DFT results

HSE06-D3(BJ)//r²SCAN+rVV10 gives the reaction Zr* + 4 F* + 3 Hacac(g) → Zr vacancy + ZrF(acac)3(g) + 3 HF(g) at a top Zr atom (originally bonded to 6 F; already out on the surface, 6.4 Å from its lattice site) on m-ZrO2(-111) fluorinated to 18.0 F per nm² (1.33 nm² supercell with the surface rebuilt) (remark: r2SCAN+rVV10 missed its lab check on which materials etch; the surface has many rebuilt forms, and lower ones may exist; the surface is metastable, as it has a lower form) an energy change of the overall reaction per etched atom of 2.32 eV. HSE06-D3(BJ)//r²SCAN+rVV10 gives the reaction Ga* + 3 F* + 3 Si(CH3)3(OCH3)(g) → Ga(OCH3)3(g) + 3 SiF(CH3)3(g) at the added Ga atom (originally bonded to 6 F) on GaF3(01-12) slab with one more GaF3 unit (lateral cell area of 2.01 nm²) (remark: r2SCAN+rVV10 missed its lab check on which materials etch) an energy change of the overall reaction per etched atom of 1.74 eV. r²SCAN+rVV10 predicts that the reaction Sc* + 3 F* + 3 Ga(NMe2)3(g) → Sc vacancy + Sc(NMe2)3(g) + 3 GaF(NMe2)2(g) at a top Sc atom (originally bonded to 5 F) on fivefold-coordinated site on ScF3(100) (lateral cell area of 1.62 nm²) (remark: this method missed its lab check on which materials etch; includes a rearrangement of the surface; the vacancy's form may be peculiar to r2SCAN+rVV10) has an energy change of the overall reaction per etched atom of 7.31 eV. HSE06-D3(BJ)//r²SCAN+rVV10 gives the reaction Zr* + 4 F* + 4 Hhfac(g) → Zr vacancy + Zr(hfac)4(g) + 4 HF(g) at a top Zr atom (originally bonded to 6 F) on ZrF4 in the amorphous phase (lateral cell area of 1.39 nm²) (remark: r2SCAN+rVV10 missed its lab check on which materials etch; one site of one small amorphous model) an energy change of the overall reaction per etched atom of 2.33 eV.